DFT results

interstitial O at the asymmetric 33.6° grain boundary (-2 -13 5)/(-3 -3 2) (Σ33) in bcc Mo, site ranked 66 of 90 from the most stable by a learned potential, 0.72 solute atoms per nm² by RPBE (remark: not checked against measurements) → segregation energy, E<sub>seg</sub> = E(segregated) − E(most stable site in bulk Mo) -0.57 eV